1. bare Mo(110), Mo(CO)6 adsorbed, 1.12 nm² cell, gas at 10 Pa: transition-state theory on r2SCAN+rVV10 (remark: the adsorbed molecule has a nearly broken bond) log10 of the equilibrium fractional coverage by the intact molecule, ignoring reactions (250 °C) 0.0
2. 4H-SiC, tungsten replacing silicon, k configuration on the Si sublattice, M(q = +1) = 1 μ_B, M(q = 0) = 2 μ_B: HISS (remark: such values missed their lab check) relaxation energy (charge +1, from the geometry of charge 0) 0.37 eV, Huang Rhys factor (charge +1, from the geometry of charge 0) 5.3, effective phonon energy (charge +1, along the +1/0 configuration coordinate) 62 meV, relaxation energy (charge 0, from the geometry of charge +1) 0.36 eV, Huang Rhys factor (charge 0, from the geometry of charge +1) 5.2, effective phonon energy (charge 0, along the +1/0 configuration coordinate) 60 meV
3. dissociation of adsorbed SiBr2Cl into SiBrCl* and Br* on Si-terminated NbSi2(10-12): r2SCAN+rVV10//rev-vdW-DF2 (remark: not checked against measurements) reaction energy (each species adsorbed separately) -0.52 eV
4. α-cristobalite SiO2(101) surface with 4.9 single silanol groups per nm², C atom (in a molecule with no bond to the surface; bonded to 3 H and N; one of 2 alike) of intact adsorbed HNMe2, surface coverage 0.61 nm⁻²: r2SCAN ΔSCF on r2SCAN+rVV10 geometries (remark: not checked against measurements) core-level C 1s binding-energy shift (relative to C bonded to 3 H and N in gaseous HNMe2) -0.08 eV, initial-state part of the C 1s shift (relative to C bonded to 3 H and N in gaseous HNMe2) 0.72 eV, final-state (screening) part of the C 1s shift (relative to C bonded to 3 H and N in gaseous HNMe2) -0.80 eV
5. B2H6 on pristine TiN(111) with an outermost Ti layer, coverage 1.08 per nm², reacted: split into 2 × BH2 (on Ti) and 2 × H (on Ti), 4 B-H bonds opened: RPBE (remark: the same calculation in r2SCAN+rVV10 missed its lab check; may include a change of the slab's magnetic state; the slab's magnetism is unchecked) reactive adsorption energy from the gas (negative if exothermic) -4.41 eV
6. amorphous InGaZnO4, Ga atom (bonded to 5 O; to 4 O without the defect; 2.49 Å from the defect) at interstitial H (charge -1; as a hydroxyl; nearest metals Ga at 2.2 Å, Ga at 2.5 Å, Ga at 2.7 Å, Zn at 2.8 Å and In at 3.0 Å): r2SCAN meta-GGA (remark: not checked against measurements; a learned potential made the glass; metals trap two of the electrons, and in HSE06 such forms are almost never as stable as charge +1; includes a lasting rearrangement of the glass; without the cell's charged background, about 0.2 eV higher per unit of positive charge; with the core hole its sign may differ) initial-state Ga 1s binding-energy shift (relative to its element's mean in the defect-free film) -0.40 eV, initial-state Ga 1s binding-energy shift (relative to the same atom without the defect) -0.12 eV
7. uncovered (-111) face of HfO2 in the monoclinic phase, one impact of a neutral 25 eV Ne atom, incident along the normal, aimed at a point 0.1 Å from the highest Hf atom, on a line that passes 1.69 Å from O at the top and 0.10 Å from Hf 0.9 Å below the top, slab at 0 K, depths below the host's highest atom, negative above it: r2SCAN molecular dynamics (remark: one trajectory, not a mean) kinetic energy of the slab (at 0.8 fs) 0.00 eV, kinetic energy of the slab (at 5 fs) 0.00 eV, kinetic energy of the slab (at 9.2 fs) 0.00 eV, kinetic energy of the slab (at 13.5 fs) 0.02 eV, kinetic energy of the slab (at 19.2 fs) 1.60 eV, kinetic energy of the slab (at 20 fs) 2.70 eV
8. Ru(0001)-(2×2) with 0.25 ML of O in hcp sites, C atom (bonded to 2 O and C) of intact adsorbed tBuCOOH, surface coverage 0.99 nm⁻²: r2SCAN ΔSCF on r2SCAN+rVV10 geometries (remark: not checked against measurements) core-level C 1s binding-energy shift (relative to C bonded to 2 O and C in gaseous tBuCOOH, after adding the adsorbate-free surface's work function) -1.93 eV, initial-state part of the C 1s shift (relative to C bonded to 2 O and C in gaseous tBuCOOH, after adding the adsorbate-free surface's work function) 1.59 eV, final-state (screening) part of the C 1s shift (relative to C bonded to 2 O and C in gaseous tBuCOOH, after adding the adsorbate-free surface's work function) -3.52 eV